isolated slab with 6 metal-atom layers built from bulk P21/c ZrO$_2$ in the ($\bar{1}$11) orientation, with 2 H2O taken up on each face, doped with 1 La for Zr and 1 interstitial H per 44 Å² cell, dopants in the second cation layer by LDA on r2SCAN+rVV10 geometries (remark: the same calculation in r2SCAN+rVV10 missed its lab check) => segregation energy, E(La at site) − E(La at slab centre) -0.174 eV per La